{"formula": "bare Ge(100) p(2×2) surface with tilted dimers", "case": "F atom (in F2S; bonded to S; one of 2 alike) of reacted SF4 (split into F2S (on Ge) and 2 × F (on Ge)), coverage 0.78 per nm²", "xc": "r²SCAN ΔSCF on r²SCAN+rVV10 geometries", "remark": "not checked against measurements; other products may be lower", "initial-state part of the F 1s shift (relative to F bonded to S in gaseous SF4, a mean over 4 such atoms) [eV]": 0.39}
{"formula": "(-111)-oriented monoclinic HfO2 with a hydroxylated surface holding 2.3 terminal OH, 2.3 bridged OH and 2.3 H2O per square nanometre", "case": "F atom (bonded to Mo; one of 2 alike) of intact adsorbed MoF6, coverage 0.76 per nm²", "xc": "r²SCAN ΔSCF on r²SCAN+rVV10 geometries", "remark": "not checked against measurements; a bond of the surface opens", "initial-state part of the F 1s shift (relative to F bonded to Mo in gaseous MoF6) [eV]": -1.93}